DFT results

1. Ru2Ir2Co (R3m), (11-20) surface, 8.0 Å film: PBEsol γ_surf 3.22 J/m^2
2. Nb2Pt (I4/mcm, #140), (101) facet, 10.0 Å thick film: PBEsol γ_surf 2.63 J/m^2